First-principles data

Compound, System, Functional, Remark, Effective coordination number of O, Mean bond length of O [Å]
tetragonal (P42/nmc) Hf0.25Zr0.75O2 with Y on 12.5% of the cation sites and compensating vacancies on 3.12% of the O sites, "stress-free, one quasi-random Zr21Hf7Y4O62 cell", r2SCAN+rVV10, "the tetragonal cell is distorted, and is tetragonal only on average", 3.5, 2.167
tetragonal (P42/nmc) Hf0.5Zr0.5O2 with Ce on 6.25% of the cation sites, "clamped to the polar phase's (001) plane at -3% biaxial strain, in its own lowest orientation, one quasi-random Hf15Zr15Ce2O64 cell", r2SCAN+rVV10, -, 3.3, 2.139
tetragonal (P42/nmc) Hf0.5Zr0.5O2 with Ba on 3.12% of the cation sites and compensating vacancies on 1.56% of the O sites, "clamped to the polar phase's (111) plane at -1% biaxial strain, in its own lowest orientation, one quasi-random Zr16Hf15BaO63 cell", r2SCAN+rVV10, "the tetragonal cell is distorted, and is tetragonal only on average", 3.4, 2.144
"monoclinic Hf0.5Zr0.5O2, space group P21/c, doped with gallium (6.25% of cation sites) and containing 1.56% compensating oxygen vacancies", "epitaxial constraint: polar phase (111), biaxial strain -1%, orientation of lowest energy for this phase, 1 SQS, Hf15Zr15Ga2O63", r2SCAN+rVV10, the monoclinic phase is strongly distorted, 3.1, 2.106
tetragonal (P42/nmc) Hf0.5Zr0.5O2 with Ti on 6.25% of the cation sites, "clamped to the polar phase's (111) plane at +1% biaxial strain, in its own lowest orientation, one quasi-random Hf15Zr15Ti2O64 cell", r2SCAN+rVV10, -, 3.1, 2.114
gallium-doped tetragonal Hf0.5Zr0.5O2 (space group P42/nmc) with Ga on 18.8% of its cation sites and compensating vacancies on 4.69% of its O sites, "no applied stress, one SQS realization with cell contents Hf13Zr13Ga6O61", r2SCAN+rVV10, "the tetragonal cell is distorted, and is tetragonal only on average", 3.1, 2.086
"Ga-Ta co-doped m-ZrO2 (P21/c), 3.12 cat% Ga and 3.12 cat% Ta", "no applied stress, one SQS realization with cell contents Zr30GaTaO64", r2SCAN+rVV10, -, 3.4, 2.133
"Al-Nb co-doped m-HfO2 (P21/c), 6.25 cat% Al and 6.25 cat% Nb", "epitaxial constraint: polar phase (001), biaxial strain +2%, orientation of lowest energy for this phase, 1 SQS, Hf28Al2Nb2O64", r2SCAN+rVV10, -, 3.3, 2.103
"(Na, B)-codoped w-ZnO with Na on 4.17% and B on 4.17% of cation sites", "no applied stress, one SQS realization with cell contents Zn44Na2B2O48", r2SCAN+rVV10, -, 3.5, 1.887
polar orthorhombic (Pca21) Hf0.5Zr0.5O2 with Sr on 3.12% of the cation sites and compensating vacancies on 1.56% of the O sites, "(111) film at 0% biaxial strain, one quasi-random Zr16Hf15SrO63 cell", r2SCAN+rVV10, -, 3.4, 2.137
"monoclinic Hf0.5Zr0.5O2, space group P21/c, doped with manganese (3.12% of cation sites) and containing 1.56% compensating oxygen vacancies", "no applied stress, one SQS realization with cell contents Zr16Hf15MnO63", r2SCAN+rVV10, -, 3.4, 2.133
"monoclinic Hf0.5Zr0.5O2, space group P21/c, doped with magnesium (6.25% of cation sites) and containing 3.12% compensating oxygen vacancies", "epitaxial constraint: polar phase (111), biaxial strain +2%, orientation of lowest energy for this phase, 1 SQS, Hf15Zr15Mg2O62", r2SCAN+rVV10, -, 3.4, 2.124